DFT results

compound; space group; method; elastic shear modulus [GPa]; elastic modulus [GPa]
La2YC2; P-3m1; r²SCAN; 18; 47
Be19CrO20; P42/mmc; r²SCAN+U; 151; 369
Li18ZnNi3Mn4C8O24F18; P-1; r²SCAN; 50; 128
ordered Hg0.5Cd0.5Te; P3m1; r²SCAN; 13; 36